First-principles data

PW91 predicts that Zn2Ta2O7 (space group C2/m) (remark: doubtful) has a hole mass (harmonic mean over directions) of 4.243 m_e.
PET-OMAD-S (machine-learned potential) gives Co4GeSi3 (space group R3) (under 1.5 GPa pressure) a lowest optical phonon at the zone centre (negative if imaginary) of 175.4 cm⁻¹.